Simulation summary

| Crystal | Symmetry | Case | measured | Theory | Remark | Result |
|---|---|---|---|---|---|---|
| LiI | Fm-3m | - | - | r2SCAN | - | harmonic average of the effective mass of holes over crystal directions 0.832 m_e |
| InAl$_3$As$_4$ | P$\bar{4}$3m, cubic | - | - | PBEsol | - | harmonic average of the effective mass of holes over crystal directions 0.209 m_e |
| cubic boron arsenide | - | under 12 GPa | - | LDA | - | harmonic average of the effective mass of holes over crystal directions 0.241 m_e |
| cubic perovskite cesium cadmium fluoride | Pm$\bar{3}$m, cubic | (001) biaxial strain, ε = +2% | - | LDA | doubtful | harmonic average of the effective mass of holes over crystal directions 0.945 m_e |
| cubic lithium antimonide | - | - | - | revPBE+D3(BJ)+SOC | - | harmonic average of the effective mass of holes over crystal directions 0.246 m_e |
| AlBAs2 | P-4m2 | - | - | WC | - | harmonic average of the effective mass of holes over crystal directions 0.217 m_e |
| zinc-blende ZnS | F-43m | -3% uniaxial strain along [001] | unstrained ZnS (zincblende, F-43m): hole mass 0.59 m_e (300 K) | LDA | - | harmonic average of the effective mass of holes over crystal directions 0.368 m_e; strain energy E$_s$ 3.338 meV per atom; σ (uniaxial, tension positive) -1.765 GPa |
| wurtzite zinc(II) oxide | - | +2.25% biaxial strain in (0001), no Poisson relaxation | unstrained ZnO (wurtzite, P63mc): hole mass 0.59 m_e (single value) | r2SCAN | - | harmonic average of the effective mass of holes over crystal directions 0.543 m_e; strain energy E$_s$ 12.12 meV per atom; average in-plane stress (σ$_{xx}$ + σ$_{yy}$)/2 (tensile > 0) 7.036 GPa |
| elpasolite cesium sodium yttrium fluoride | Fm$\bar{3}$m, cubic | - | - | PBE | doubtful | harmonic average of the effective mass of holes over crystal directions 7.315 m_e |
| wurtzite boron phosphide | - | - | - | PBEsol | - | harmonic average of the effective mass of holes over crystal directions 0.361 m_e |
| KN3 | R-3m | - | - | PBEsol | - | harmonic average of the effective mass of holes over crystal directions 2.206 m_e; Hill shear modulus 4.72 GPa; Hill Young's modulus E$_H$ 13.03 GPa; elastic tensor component C$_{11}$ 22.23 GPa; elastic tensor component C$_{12}$ 10.30 GPa |
| C | Fd-3m | +1% biaxial strain in the (001) plane | C (diamond, Fd-3m): hole mass 1.1 m_e (single crystal, effective mass from Hall data, natural p-type, Hall measurements) | revPBE | - | harmonic average of the effective mass of holes over crystal directions 0.338 m_e |